Calculated properties

SnBi4Se7 (space group No. 164) by HSE (remark: doubtful: it includes the strain energy of another functional's geometry) -> formation energy -0.4 eV per atom
Cd6S5Te (space group No. 156) by GGA-PBEsol -> formation energy -0.6 eV per atom
RbLiO (space group No. 216) by RPA@r2SCAN -> formation energy -1.0 eV per atom
Ba2CaSe3 (space group No. 164) by DFT-LDA (remark: doubtful: it includes the strain energy of another functional's geometry) -> formation energy -2.0 eV per atom
W2VSi2C5 (space group No. 156) by r²SCAN -> formation energy 0.2 eV per atom
Ag2Hg2P2Se3S5 (space group P1) by PBEsol+D3(BJ) (remark: doubtful: it includes the strain energy of another functional's geometry) -> formation energy -0.2 eV per atom
LiRbK2OI2 (space group No. 107) by GGA-PBEsol -> formation energy -1.4 eV per atom
AgFeSb (space group P4/nmm) by r2SCAN-L (remark: doubtful: it includes the strain energy of another functional's geometry) -> formation energy 0.1 eV per atom
Sr2ZnNAs (space group No. 11) by r²SCAN -> formation energy -1.0 eV per atom
SrNi2Ge (space group No. 194) by HSE (remark: doubtful: it includes the strain energy of another functional's geometry) -> formation energy -0.4 eV per atom
RbSc2Br7 (space group No. 65) by PET-MAD-S 1.6 (machine-learned potential) -> formation energy -2.0 eV per atom
NaTi2BiO6 (space group No. 146) by HSE -> formation energy -2.5 eV per atom